Computed values

The (11-20) surface of MgSc4AgZn2 (R-3m) (4.8 Å film) was studied in hybrid DFT (HSE06), where its density of states within about 0.2 eV of the Fermi level equals 0.852 states/eV per atom.